Simulation summary

Formula  Case  Method  Remark  Ionization potential (IP) [eV]
Bi2GeTe4  two-dimensional crystal, +2% uniaxial strain along the shortest lattice vector, other dimensions fixed  WC  doubtful  4.68
ordered W0.5Mo0.5Se0.5Te1.5  two-dimensional crystal  HSE  doubtful  5.07
SSb2Te2  two-dimensional crystal  r²SCAN  -  5.44
BrINbO  two-dimensional crystal, isotropic in-plane strain of +1.5%  LAK  -  5.80
SbSnTe4Y  two-dimensional crystal  HSE03  doubtful  6.10
CdPt3Se4  two-dimensional crystal  GGA-PBE  doubtful  5.56
ordered WSe1.5Te0.5  two-dimensional crystal  HSE06@PBE  doubtful  5.32
SnGeO4  sheet, -0.8% uniaxial strain along a shortest lattice vector  GGA-PBE  -  8.40
Bi2Se2Te  two-dimensional crystal, isotropic in-plane strain of +0.8%  HSE06@PBE  -  6.19
GeSe  sheet, +4.8% uniaxial strain along a shortest lattice vector, other dimensions held  GGA-PBEsol  -  4.66
SnBiSbTe4  sheet, +1% uniaxial strain in its plane, at right angles to a shortest lattice vector  HSE06@PBE  -  5.24
GST-124  two-dimensional crystal, isotropic in-plane strain of +1.5%  HSE06@PBE  doubtful  5.33
SSeW  two-dimensional crystal  MS2  doubtful  5.21
CaPb3I8  sheet  HSE06@PBE  -  6.96
CdI2  sheet, +2% biaxial strain in its plane  HSE06@PBE  -  7.07
ordered Mo0.5W0.5Te2  two-dimensional crystal, isotropic in-plane strain of +1.5%  GGA-PBE  -  4.78
gallium(II) telluride  two-dimensional crystal  HSE  -  5.74
tin(IV) sulfide  two-dimensional crystal  HSE  -  7.42
molybdenum(IV) selenide  two-dimensional crystal  r²SCAN+rVV10  -  5.58
ordered TiSSe0.5Te0.5  two-dimensional crystal, cell parameters taken from Zr2S2SeTe  HSE  -  5.34
ordered Zn0.5Hg0.5Br2  two-dimensional crystal  GGA-PBEsol  -  6.73
tungsten(IV) oxide  two-dimensional crystal  HSE06@PBE  -  6.74
ordered SnS0.5Se0.5  two-dimensional crystal, cell parameters taken from Pb2SSe  revTPSS  doubtful: the k-points may have missed a band edge, or a crossing of bands  4.72
Sb2S3  sheet  HSE  -  6.60